Computed values

Compound  Space group  Case  Method  Remark  Result
Ba$_3$Al$_2$Si$_2$  Immm  +3% biaxial strain parallel to (100), zero out-of-plane strain  DFT (r2SCAN)  -  density of states within about 0.2 eV of the Fermi energy 0.384 states/eV per atom; energy difference ΔE with respect to the unstrained lattice 14.16 meV atom⁻¹; ⟨σ$_∥$⟩ (tension positive) 2.314 GPa
Ga$_6$P$_2$AsSb$_3$  Pm  -  DFT (PBEsol)  -  volume per atom 25 Å3/atom
BaMnPbBi  Imm2  -  DFT (PBE)  -  a 4.545 angstrom; unit-cell parameter b 4.639 angstrom; unit-cell parameter c 25.11 angstrom; ρ$_{calc}$ 7.633 g/cm^3; average nearest-neighbor distance 3.128 angstrom
LiNbNCl  P-6m2  -  optB86b-vdW  -  density of states within about 0.2 eV of the Fermi energy 0.548 states/eV per atom
ZnSnN2  Ima2  on the lattice of ZnGeN2  DFT (r2SCAN)  -  average nearest-neighbor distance 1.918 angstrom; ⟨d⟩ from the Sn site to its 4 NNs 1.977 angstrom
InTe  -  sheet, +2% biaxial strain in its plane  PET-OMat-S (machine-learned potential)  -  energy difference ΔE with respect to the unstrained lattice 5.210 meV atom⁻¹; avg. in-plane σ$_{2D}$ (tension > 0) 0.948 N/m
LuTiSeO6  P312  at 12 GPa  revPBE  doubtful: the average over energy may be far from the value at the Fermi level itself, and can even change the other way  density of states within about 0.2 eV of the Fermi energy 0.462 states/eV per atom
ordered Ge$_{0.75}$Si$_{0.25}$O$_2$  P2/m  +2.4% isotropic strain within the (010) plane  PET-OMAD-S (machine-learned potential)  -  volume per atom 9 Å3/atom
WMoS4  -  sheet, +3.2% uniaxial strain along a shortest lattice vector  r2SCAN+rVV10  -  energy difference ΔE with respect to the unstrained lattice 12.14 meV atom⁻¹; uniaxial stress as force per unit width (positive for tension) 4.024 N/m
Sc2TlBi3  P-6m2  -  PET-OMat-S (machine-learned potential)  -  volume per atom 31 Å3/atom
LuScSi2O7  C2  -  vdW-DF-cx  doubtful  m$_e$* 2.12 m_0
PdCo2Pt3Ni2  P4mm  -  MACE-MPA-0 (machine-learned potential)  -  volume per atom 13 Å3/atom
MnNiV$_2$O$_7$  C2  -  hybrid DFT (HSE06)  not the ground state  maximum spin magnetic moment on a single atom 4.022 μ_B
TiMoS$_2$Te$_2$  P3m1  -  rev-vdW-DF2  -  volume per atom 22 Å3/atom
AuO2  P42/mnm  -  DFT (PBEsol)  doubtful: it includes the strain energy of another functional's geometry  relative energy E$_{rel}$ (reference: Cmcm structure) -110.3 meV atom⁻¹
ordered CdS$_{0.8}$Te$_{0.2}$  R3m  -  Stillinger-Weber (force field)  -  G$_{VRH}$ 34.67 GPa; isotropic Young's modulus in the Voigt–Reuss–Hill (VRH) scheme 86.72 GPa; single-crystal elastic constant C11 106.9 GPa; single-crystal elastic constant C12 35.27 GPa; single-crystal elastic constant C13 31.73 GPa; single-crystal elastic constant C33 110.3 GPa